AlIn2Ir2NiTi3 in Amm2, orthorhombic by r2SCAN -> real part of the dielectric function at 633 nm 3.3, ε″(633 nm) 28
Ta4Nb3Rh in P4/mmm by r2SCAN -> real part of the dielectric function at 633 nm -12, ε″(633 nm) 20
Al4CuSc in Cmcm, orthorhombic by r2SCAN -> real part of the dielectric function at 633 nm 1.1, ε″(633 nm) 33
AuBi8Pt2 in C2/m, monoclinic by r²SCAN+rVV10 -> real part of the dielectric function at 633 nm -18, ε″(633 nm) 25
Co2CuNi5 in Immm, orthorhombic by r2SCAN -> real part of the dielectric function at 633 nm -14, ε″(633 nm) 25
LaPt2GaSi in P4/nmm by r2SCAN -> real part of the dielectric function at 633 nm -3.2, ε″(633 nm) 12
HfN4Ti4 in I4/m, tetragonal by r2SCAN -> real part of the dielectric function at 633 nm -8.3, ε″(633 nm) 25
La6RuGe2 in P-62m by r2SCAN -> real part of the dielectric function at 633 nm 3.3, ε″(633 nm) 22
Al2CeGe2 in P-3m1, trigonal by r2SCAN -> real part of the dielectric function at 633 nm 10, ε″(633 nm) 15
Pt3Sc2Si5 in Ibam, orthorhombic by r2SCAN -> real part of the dielectric function at 633 nm 5.8, ε″(633 nm) 21
BaIn5Pd2 in Immm, orthorhombic by r2SCAN -> real part of the dielectric function at 633 nm -12, ε″(633 nm) 19
RhPd5 in Cmmm by r2SCAN -> real part of the dielectric function at 633 nm -18, ε″(633 nm) 22
Sb4TeY5 in I4/m, tetragonal by r²SCAN+rVV10 -> real part of the dielectric function at 633 nm 11, ε″(633 nm) 9.8
BaRhZn2 in Cmcm by r2SCAN -> real part of the dielectric function at 633 nm -4.1, ε″(633 nm) 16
La2MgPt2Zn3 in Cm, monoclinic by r2SCAN -> real part of the dielectric function at 633 nm 1.8, ε″(633 nm) 21
Ge2NiPt in P21/m, monoclinic by r2SCAN -> real part of the dielectric function at 633 nm 4.6, ε″(633 nm) 20
Nb2Rh5Ta in Pbam, orthorhombic by r2SCAN -> real part of the dielectric function at 633 nm 2.2, ε″(633 nm) 31
Ag2La4N in I4/mmm, tetragonal by r2SCAN -> real part of the dielectric function at 633 nm -4.2, ε″(633 nm) 15
Hf2Mg3N6Ta in C2/m, monoclinic by r2SCAN -> real part of the dielectric function at 633 nm 4.2, ε″(633 nm) 0.41
Ti2RhIr in Cmmm by r2SCAN -> real part of the dielectric function at 633 nm 4.0, ε″(633 nm) 26
Al8Au4GeLa in I4/mmm, tetragonal by r2SCAN -> real part of the dielectric function at 633 nm 4.1, ε″(633 nm) 13
Ag2Zn3 in R-3m, rhombohedral by r2SCAN -> real part of the dielectric function at 633 nm -22, ε″(633 nm) 13
AgBiZr6 in Fmmm, orthorhombic by r2SCAN -> real part of the dielectric function at 633 nm 0.07, ε″(633 nm) 22
GaIrMgTi in F-43m, cubic by r2SCAN -> real part of the dielectric function at 633 nm -6.6, ε″(633 nm) 22
IrPdTa in Cmcm, orthorhombic by r2SCAN -> real part of the dielectric function at 633 nm 9.2, ε″(633 nm) 28
Y2Pt9Al in Cmmm by r2SCAN -> real part of the dielectric function at 633 nm -6.3, ε″(633 nm) 25
C2HfSe2Zr3 in P3m1, trigonal by r2SCAN -> real part of the dielectric function at 633 nm -1.4, ε″(633 nm) 12
Mo7V in P4/mmm, tetragonal by r2SCAN -> real part of the dielectric function at 633 nm -1.7, ε″(633 nm) 29
MgCu3 in Pm-3m by r2SCAN -> real part of the dielectric function at 633 nm -12, ε″(633 nm) 3.2
NiRh5V2 in I4/mmm, tetragonal by r2SCAN -> real part of the dielectric function at 633 nm -16, ε″(633 nm) 62
La3Cu8Zn in P3m1 by r2SCAN -> real part of the dielectric function at 633 nm -8.8, ε″(633 nm) 21
SrZr4Se8 in R-3m by r²SCAN+rVV10 -> real part of the dielectric function at 633 nm 9.3, ε″(633 nm) 5.3